Simulation summary

1. CaPdF6 (space group R-3), -2% biaxial strain in the (0001) plane: PBEsol lattice constant a 5.120 Å, lattice constant c 14.77 Å, density 3.872 g/cm³, mean distance to the nearest neighbour 1.956 Å, shortest distance from F to its first shell of neighbours 1.912 Å, longest distance from F to its first shell of neighbours 1.912 Å; vs observed: unstrained CaPdF6 (LiSbF6 type, R-3): a = 5.19 Å, density = 3.81 g/cm³ (X-ray)